DFT results

BaCa3O4 [Cmmm] | MACE-MPA-0 (machine-learned potential) | bulk modulus: 88 GPa